Crystal; Space group; Case; Method; Remark; Result
Na3VOS3 (100) surface; #36; top layer Na, then S, from the bulk band edges; r2SCAN; -; conduction band minimum below the vacuum level 3.43 eV
lanthanum tin oxide La5Sn3O; #140; (001) slab, top layer 2 La, then SnO and, on the other side, top layer LaSn2, then 2 La; r2SCAN; -; "averaged surface energy E_surf 1.06 J m⁻²; mean surface stress (fxx + fyy)/2 (tension positive) 1.7 N/m"
sodium cadmium arsenide NaCdAs; #62; antisite As on the Cd sublattice (As(Cd)); HSE06; -; "(+1/0) thermodynamic transition level above the valence band edge 0.23 eV; (+1/0) thermodynamic transition level below the conduction band edge 0.00 eV"
YNiAl4 intermetallic; #63; (100) slab, top layer YNiAl4, then YNiAl4; r2SCAN; -; azimuthally averaged tensile surface stress 2.0 N/m
titanite-type CaSi2O5 (110) surface; -; top layer O, then CaSi, from the bulk band edges; HSE06; -; E_vac − E_VBM 8.73 eV
C20H28N8Na2NiO6 (001) surface; #2; top layer N (out of CN), then half a plane of H, C (out of CN), half a plane of H, C, N (out of CN), half a plane of H, H, C, N, C (out of CN) and H, from the bulk band edges; r²SCAN+rVV10; -; E_vac − E_VBM 5.10 eV
Ba3FeN3; P63/m; (10-10) surface, ending in Ba over N; r2SCAN; -; surface energy per unit area 0.67 J m⁻²
Ti2Ni9Rh intermetallic; #123; -; r2SCAN; -; "nearest-neighbour Ni–Ni distance 2.52 angstrom; distance between the nearest nickel and rhodium atoms 2.52 angstrom; distance between the nearest titanium and nickel atoms 2.52 angstrom"
Na2PdP2O7; #15; antisite Na on the Pd sublattice (Na(Pd)); r²SCAN with HSE06 band edges; further charges may be stable; emission FWHM at 300 K for electron capture in charge state 0 0.70 eV
stannous iodide (SnI2); #12; (100) slab, top layer half a plane of Sn, then I; r²SCAN+rVV10; -; theoretical band gap energy at the crystal face 1.82 eV
carbon (C); #227; complex of a substitutional B dopant and a substitutional Be dopant (B(C)–Be(C)); HSE06; shallow levels aren't counted; "highest stable charge state 0 e; lowest stable net charge -2 e"
Ca3AsCl3; #221; Li incorporated on the Ca sublattice (Li(Ca)); r²SCAN+rVV10 with HSE06 band edges; further charges may be stable; emission FWHM at 300 K for electron capture in charge state 0 0.44 eV
PtO2N2; R-3m; Cl on O's site; r²SCAN+rVV10 with HSE06 band edges; further charges may be stable; emission FWHM at 300 K for electron capture in charge state +1 0.43 eV
BaLa2ZnO5; I4/mcm; Zr on La's site; r²SCAN with HSE06 band edges; further charges may be stable; "(+1/0) thermodynamic transition level above the valence band edge 3.95 eV; (+1/0) thermodynamic transition level below the conduction band edge 0.71 eV"
barium aluminum sulfide BaAl4S7; #31; (100) slab, top layer half a plane of BaS, then AlS2, from the bulk band edges; HSE06; -; E_vac − E_VBM 6.16 eV
monoclinic HfO2; P21/c; Mg on Hf's site next to Sc on Hf's site; r2SCAN; -; "E_bind for Mg(Hf)⁰ + Sc(Hf)⁻¹ → (Mg(Hf)-Sc(Hf))⁻¹ (isolated defects minus complex) 0.28 eV; E_bind for Mg(Hf)⁻² + Sc(Hf)⁻¹ → (Mg(Hf)-Sc(Hf))⁻³ (isolated defects minus complex) -0.35 eV"
strontium bismuth oxide SrBiO3; #12; -; r2SCAN; -; "distance between the nearest bismuth and oxygen atoms 2.12 angstrom; distance between the nearest strontium and oxygen atoms 2.50 angstrom"
β-gallium sesquioxide; -; complex of S incorporated on the O sublattice and Zr incorporated on the Ga sublattice (S(O)–Zr(Ga)); PBE0; "S_O–Zr_Ga(+5) may not be converged; the host may rearrange around S_O–Zr_Ga(+5)"; (+5/+3) thermodynamic transition level above the valence band edge 1.36 eV
ScIn(BO3)2; #148; native O interstitial (O(i)); HSE06; -; "(+1/0) thermodynamic transition level above the valence band edge 0.69 eV; (+1/0) thermodynamic transition level below the conduction band edge 5.29 eV; (0/-2) thermodynamic transition level above the valence band edge 2.81 eV; (0/-2) thermodynamic transition level below the conduction band edge 3.17 eV"
IrIn3 intermetallic; #136; (100) slab, top layer half a plane of In, then IrIn2; r2SCAN; -; azimuthally averaged tensile surface stress 1.8 N/m
P2S7; P21/c; (100) surface, ending in S over S, from the bulk band edges; r²SCAN+rVV10; -; E_vac − E_VBM 6.55 eV
C12H8N2O6U (010) surface; #9; top layer half a plane of O, then H (out of C2OH), half a plane of C, H, C2O (out of C2OH), half a plane of O and C, from the bulk band edges; HSE06; -; E_vac − E_VBM 8.14 eV
strontium yttrium sulfide SrY2S4; #62; Cl incorporated on the S sublattice (Cl(S)), Wyckoff 4c, x = 0.48, y = 0.25, z = 0.28, in the chemical potential limit that most favors the defect; r²SCAN with HSE06 band edges; -; "formation energy (charge +1, Fermi level at VBM) -2.18 eV; formation energy (charge 0, Fermi level at VBM) 0.55 eV"
rubidium gallium chromium oxide RbGaCr2O8; #12; Si incorporated on the Ga sublattice (Si(Ga)); HSE06; further charges may be stable; "(+1/0) thermodynamic transition level above the valence band edge 2.71 eV; (+1/0) thermodynamic transition level below the conduction band edge 1.05 eV"